Calculated properties

With PBEsol on rescaled r2SCAN geometries, we obtain for the V_Ti–Cl complex in tetragonal TiAlN2 (space group I41/amd) (Cl next to 6 N, 3 Ti and 1 Al, one Al atom on a site of Ti after leaving its own, vacancy formation included, Cl reservoir Cl2 gas, removed Ti relative to elemental Ti) (remark: not checked against measurements) a solution energy without ZPE correction of 8.20 eV and a ΔE_sol (with r2SCAN ZPE correction) of 8.25 eV.
Calculations on Pt_Al in 2H-AlN (M_tot = 3 μ_B at q = 0, M_tot = 2 μ_B at q = -1) with DFT-r2SCAN (remark: such energies were too low in their lab check) yield an Eem for electron capture at q = 0 (vertical, if radiative) of 1.93 eV, a vertical optical ionization energy, electron to the conduction band, initial charge state -1 of 3.17 eV, a vertical emission energy for radiative hole capture at charge state -1 of 1.73 eV and an E_opt (vertical), hole photoionization to the valence band from charge 0 of 2.98 eV.
With G0W0 from r2SCAN + r2SCAN relaxation energies, we obtain for Bi on C's site in Si2CN4 (space group Aea2) (remark: spin-orbit coupling matters here, and is left out; an unsure finite-size correction; the carriers may be the host's own; a charge may not be stable; the host's gap may be too narrow; not converged with the cell's size; not checked against measurements) an ε(2-/3-) − Ev of 5.79 eV.
Calculations on Ta_5 cluster on 1L-WS2 (most stable configuration found, no reaction with the surface) with DFT-PBEsol (remark: the same calculation in r2SCAN+rVV10 missed its lab check; the intact adatom is only metastable) yield an average adatom–adatom binding energy per atom of the cluster, isolated-adatom reference (positive = attractive) of 3.26 eV.
Calculations on a Zn atom (with a share of the trapped electrons; neighbours O at 1.99, 2.00 and 2.11 Å; nearest metal Ga at 2.37 Å; 1.74 Å from the defect) at an O vacancy holding one H (charge -1; as H on metal; the missing O was bonded to 2 Ga and 1 Zn; nearest metals Ga at 1.6 Å, Zn at 1.7 Å, Ga at 1.9 Å, Ga at 2.9 Å and Zn at 3.4 Å) in amorphous In-Ga-Zn oxide (In:Ga:Zn = 1:3:2) with DFT-r2SCAN (remark: such values missed their lab check; a learned potential made the glass; it may ionize in a larger cell; metals trap two of the electrons, and in HSE06 such forms are almost never as stable as charge +1) yield a ⁶⁷Zn quadrupolar coupling constant C_Q of 13.1 MHz and an EFG asymmetry parameter η of 0.61.
With DFT-r2SCAN, we obtain for As on Se's site in zinc-blende ZnSe (space group F-43m) (charge -1) a mean QTAIM charge q(Zn) of 4 atoms 2.4 Å from the centre of the defect of 0.70 e and a mean QTAIM charge q(Se) of 11 atoms 4.0 Å from the centre of the defect of -0.80 e.
Calculations on an O atom (bonded to 2 Ga and 1 Zn; 2.86 Å from the defect) at an O vacancy with one H 2.6 Å away (charge -1; as H on metal; the missing O was bonded to 2 In and 2 Zn; the metals nearest to the vacant site are In at 1.6 Å, In at 2.0 Å, Zn at 2.2 Å, Zn at 2.3 Å and Ga at 3.4 Å) in amorphous InGaZnO4 of low density (5.24 g/cm³) with DFT-r2SCAN (remark: not checked against measurements; a learned potential made the glass; metals trap two of the electrons, and in HSE06 such forms are almost never as stable as charge +1; without the cell's charged background, about 0.2 eV higher per unit of positive charge; with the core hole its sign may differ) yield an O 1s XPS binding energy shift (initial-state approximation) referenced to the mean of all O sites in the defect-free film of -0.38 eV and an initial-state O 1s core-level binding energy shift relative to the same atom in the defect-free structure of 0.23 eV.
With HSE06-D3(BJ)//r2SCAN+rVV10, we obtain for the reaction O-H* + InMe3 → O-InMe2* + CH4 (first ligand exchange) on β-Si3N4(0001) terminated with 6.0 OH and 6.0 NH groups per nm² (1.50 nm² supercell) (remark: not checked against measurements) a binding energy of the reactant to the surface (negative if bound) of -0.86 eV, a ΔE from infinitely separated reactants to infinitely separated products of -1.53 eV, an energy of reaction ΔEr at the most favourable site studied (reactants and products both separated) of -1.55 eV, a ΔE (separated reactants → adsorbed products, before desorption) of -1.74 eV and a ΔE_des (gaseous product) of 0.21 eV.
Calculations on decomposition of adsorbed CH3CH(C)NCHCNC(CH)CH2 to adsorbed CH3CH(C)NCHCNCCH2 and adsorbed CH on the Ni(111) surface with harmonic transition-state theory on rev-vdW-DF2 (remark: this method missed its lab check on barriers) yield a log10 of the forward rate coefficient in s⁻¹ at 200 °C of 8.5, a log10 of the forward rate coefficient in s⁻¹ at 300 °C of 9.3, a log10 of the forward rate coefficient in s⁻¹ at 400 °C of 9.8 and a log10(k_rev/s⁻¹) at 300 °C, per site at unit coverages of 10.5.
With DD-r2SCAN, we obtain for interstitial Fe in alpha-Al2O3 (space group R-3c) (net spin 0 μB at charge +2 and 1 μB at charge +1, in a metastable form at charge +1) (remark: the spin is unsure; a lower electronic state was found) a total mass-weighted distortion ΔQ (+2/+1) of 1.36 amu^½ Å and a maximum ionic displacement between the +2 and +1 charge states of 0.15 Å.
Calculations on a Pca2_1 ZrO2 (001) slab in vacuum (6 cation layers) (Ps ∥ c, 1×2, 2 OH⁻ added on the face the polarization points toward and 2 H⁺ on the opposite face, 1 Nb for Zr with 1 N for O per 53 Å² cell, dopants in the first cation layer at the face the polarization points away from) with PBEsol on r2SCAN+rVV10 geometries (remark: not checked against measurements; sensitive to the arrangement of H) yield a Δ[E_vac(+P face) − E_vac(−P face)] on doping of -1.05 eV.
With HISS, we obtain for C_O with added H near the a-SiO2/a-InGaZnO4 interface (2.2 Å into the a-InGaZnO4 from interface 2) (remark: one site in one model; a metastable level in HSE06; the glass itself may hold the carrier; includes a wider rearrangement of the stack; the same calculation in HSE06 missed its lab check) a thermodynamic transition level ε(+2/+1) relative to the valence band maximum of amorphous InGaZnO4 of 2.68 eV.
With harmonic transition-state theory on r2SCAN+rVV10//rev-vdW-DF2, we obtain for CHCCCHCO* dissociation to CHCCCHC* + O* at the (100) surface of iridium (remark: the same calculation in rev-vdW-DF2 missed its lab check on barriers) a log10 of the forward rate coefficient in s⁻¹ at 200 °C of 2.4, a log10 of the forward rate coefficient in s⁻¹ at 300 °C of 4.1, a log10 of the forward rate coefficient in s⁻¹ at 400 °C of 5.3 and a log10(k_rev/s⁻¹) at 300 °C, per site at unit coverages of 6.2.
With HSE06-D3(BJ) on r2SCAN+rVV10 geometries, we obtain for the system of one O2 molecule and an unsupported graphene layer with a benzene-like C6 unit cut out and each of the 6 rim atoms functionalized with one H (physisorbed configuration) a net spin moment of 2 μ_B.
With DFT-HSE06, we obtain for the Sc_Hf–N_O center in orthorhombic HfO2 (space group Pca21) (minimum-energy configuration at every charge state) (remark: not checked against measurements) a formation enthalpy change ΔHf of the defect (q = +2, EF = E_VBM) at -1.5% hydrostatic volumetric strain of 71 meV, a formation enthalpy change ΔHf of the defect (q = +2, EF = E_VBM) at +1.5% hydrostatic volumetric strain of -84 meV, a formation enthalpy change of the defect in charge state +2 with -2% equibiaxial strain in the (001) plane, Fermi energy at the valence-band edge of 158 meV, a formation enthalpy change of the defect in charge state +2 with +2% equibiaxial strain in the (001) plane, Fermi energy at the valence-band edge of -195 meV, a formation energy relative to the unstrained crystal at -1% strain under [100] uniaxial stress, charge +2, Fermi energy at the valence band edge of 2 meV and a formation energy relative to the unstrained crystal at +1% strain under [100] uniaxial stress, charge +2, Fermi energy at the valence band edge of -6 meV.
Calculations on an ordered monolayer of the sulfonic acid C12H26O3S (R-SO3H → RSO3* + ½ H2, R = dodecyl) on bare (111)-oriented silver surface (molecular coverage 4.63 nm⁻², 1 per periodic cell) with r2SCAN+rVV10 on rev-vdW-DF2 geometries (remark: this kind of calculation missed its lab check; such changes were mostly too negative) yield a ΔWF upon coating of -1.05 eV.
Calculations on a 5-atom Bi cluster on the bare, p(2×2)-reconstructed Si(100) surface with buckled dimers (most stable 3D or vertical isomer) with r2SCAN+rVV10 yield a shortest Bi-Bi distance in the cluster of 3.02 Å, a nearest-neighbour distance to surface Si of 2.65 Å, a Bader charge transfer from the cluster to the support (positive when the cluster loses electrons) of 0.20 e, a net spin magnetization of the cluster by Hirshfeld partitioning of 0.0 μ_B and a binding energy of the cluster to the surface, relative to the free cluster in the same frozen geometry (positive if bound) of 7.73 eV.
Calculations on interstitial H in amorphous In-Si oxide (In:Si = 5:1) (155-atom sample no. 3, Fermi level at the conduction band minimum, against ½H2) with DD-PBE0 (remark: a learned potential made the glass; not checked against measurements; includes a lasting rearrangement of the glass) yield a formation energy of a hydroxyl with two nearby trapped electrons at the most stable site in charge state -1 of -0.89 eV.
Calculations on Be/Hf co-doped zinc-blende AlN (25% Be and 25% Hf, as fractions of cation sites) (fully relaxed, single Al24Be12Hf12N48 SQS) with HSE06 on r2SCAN+rVV10 geometries (remark: not checked against measurements) yield a total energy relative to the wurtzite structure of 132.9 meV per formula unit.
Calculations on a 2-atom Pd cluster on α-cristobalite SiO2(101) with 4.9 F per nm² (lowest form found, unreacted with the surface) with HSE06+D3(BJ)//r2SCAN+rVV10 (remark: the same calculation in r2SCAN+rVV10 missed its lab check; an atom lies within the surface) yield an average adatom–adatom binding energy per atom of the cluster, isolated-adatom reference (positive = attractive) of 0.35 eV and an E_(N−1) + E1 − EN (adsorbed clusters and isolated adatom) of 0.70 eV.
With DFT-r2SCAN, we obtain for the V_Si–F complex in cubic NiSi2 (space group Fm-3m) (F coordination: 1 Si + 1 Ni) a Bader charge on F of -0.90 e and a Bader atomic volume of fluorine of 10.5 Å3.
With RPBE at r2SCAN's lattice, we obtain for N on As's site next to Te on As's site in zinc-blende GaAs (space group F-43m) (charge +1, Cs symmetry) a ⟨d(N–Ga)⟩ (defect N, 4 neighbors, 64-site cell, 1 k-point) of 2.074 Å.
Calculations on a Ga atom (bonded to 4 O at 1.82 to 1.99 Å) in amorphous In-Ga-O with In:Ga = 1:2 (pristine, quenched model 4) with DFT-r2SCAN (remark: such values missed their lab check; a learned potential made the glass) yield a ⁷¹Ga quadrupolar coupling constant C_Q of -28.1 MHz and an EFG asymmetry parameter η of 0.53.
Calculations on gaseous AlC12H33OSi3 in the saturated vapor over solid Al2(C4H11OSi)2(CH2SiMe3)4 (C4H11OSi has SMILES C[Si](C)(C)C[O-], CH2SiMe3 has SMILES C[Si](C)(C)[CH2-]) (hypothetical P-1 molecular crystal with 2 formula units in the primitive cell, packing taken from the Ga analog) with PBE0-D4//rev-vdW-DF2 (remark: the same calculation in rev-vdW-DF2 missed its lab check on differences between like compounds; melting and decomposition are ignored; this method overstates metal-organics' vapor pressures, on average over tenfold) yield a mole fraction at T(P_vap = 1 Torr) of 3.9e-08.
With a mean-field microkinetic model on RPBE//rev-vdW-DF2 (worse than guessing on published processes), we obtain for thermal atomic layer deposition of Ni2Al3 on the Al-terminated Ni2Al3(10-11) surface from Ni(iPr-amd)2, followed by Al(CH3)3 and then H2 (doses: 10 Pa for 2 s then 100 Pa for 10 s then 100 Pa for 10 s, with 5 s purges, iPr-amd: N,N'-diisopropylacetamidinate) (remark: this model missed its lab check; the precursor already loosens a ligand as it lands; the model has no sink for the precursor's carbon, so any that stays limits growth; saturation is unsure, as dense layers rebuild the surface; no growth of Ni2Al3, with solid AlN favoured; that may be false, as this functional puts deposition too far uphill; the co-reactant alone keeps depositing its own metal; not yet steady) a net Al atom uptake per ALD cycle at 300 °C of 0.069 atoms/nm² and a net Ni atom uptake per ALD cycle at 300 °C of 0.00 atoms/nm².
With DD-PBE0 on HSE06 geometries, we obtain for the Ti_Hf–La_Hf center in hafnon (HfSiO4) (charge +1, spin 1, about C1 symmetry, nucleus: O with 1 Si at 1.65 Å and 2 Hf at 2.15 to 2.30 Å, 2.23 Å from the atom with the most spin) a ¹⁷O isotropic hyperfine coupling constant of -26.8 MHz, an anisotropic part b of the ¹⁷O hyperfine interaction (A∥ = a_iso + 2b) of -25.1 MHz, a ¹⁷O quadrupole coupling constant of 3.62 MHz and an integrated spin magnetization in the atom's Voronoi volume of 0.295 electrons.
With DFT-r2SCAN, we obtain for the V_Ta–Cl complex in hexagonal Ta2AlC (space group P63/mmc) (3 Al and 1 Ta around Cl, counting Ta vacancy formation relative to pure Ta, Cl supplied by HCl with loss of H2) (remark: not checked against measurements) a solution energy without ZPE correction of 4.77 eV and a zero-point-corrected energy of solution ΔE_sol of 4.76 eV.
Calculations on the gas-phase reaction HfCpCl3 + cyclo[OSiH2OSiH2OSiH2] → Hf(OSiH2OSiH2OSiH2(cyclo[CHCHCHCHCH]))Cl3 (second reactant: a molecular model of a siloxane ring of three Si; surface modeled: silica) with ωB97X-D3(BJ) (remark: another of the model's groups binds in the highest saddle, which may lie too low) yield a ΔE_ZPE (singlet TS minus separated reactants) of 2.4 kJ mol⁻¹.
With DFT-PBEsol, we obtain for Co diffusion along the coincident-site Rh(111)/Si3N4(0001) heterointerface (β-Si3N4) (near-coincidence 25:3 cell, rotated through 30°, Si3N4 layer under 2% and 2% in-plane strain) (remark: the same calculation in r2SCAN missed its lab check; an idealized interface) an Em of the Co–vacancy complex on Rh sites, ∥ [-101] of 2.10 eV, an Em of the Co–vacancy complex on Rh sites, ∥ [1-21] of 2.10 eV, a migration energy of the Co interstitial or interstitialcy along [-101] of 1.75 eV and a migration energy of the Co interstitial or interstitialcy along [1-21] of 1.75 eV.
Calculations on the dissociation equilibrium [Zr(H2PO4)(OH)(H2O)6]²⁺ ⇄ H⁺ + [Zr(HPO4)(OH)(H2O)4]⁺ + 2 H2O in aqueous medium (ligand, in any protonation state: phosphate) with ωB97M-V/SMD//B3LYP-D4 with 12 explicit outer waters (remark: this method missed its lab check; the method's mean absolute error on like measurements is 1.6 log units) yield a negative base-10 logarithm of the acid dissociation constant at 25 °C of -0.7 and a standard free energy of reaction (ΔG°_r, 25 °C) of -3.9 kJ mol⁻¹.
With DFT-r2SCAN, we obtain for a Ga atom (bonded to 4 O; 2.77 Å from the defect) at interstitial H (charge +1; as a hydroxyl; nearest metals In at 2.6 Å, In at 2.6 Å, In at 2.8 Å, Ga at 2.8 Å and Ga at 3.0 Å) in amorphous In-Ga oxide (In:Ga = 2:1) (remark: such values missed their lab check; a learned potential made the glass) a ⁷¹Ga quadrupolar coupling constant C_Q of -14.3 MHz and an EFG asymmetry parameter η of 0.76.
With DFT (LDA), we obtain for Mg/W co-doped zinc-blende AlN (12.5% Mg and 4.17% W, as fractions of cation sites) (fully relaxed, single Al40Mg6W2N48 SQS) (remark: not checked against measurements) a total energy relative to the wurtzite structure of 49.9 meV per formula unit.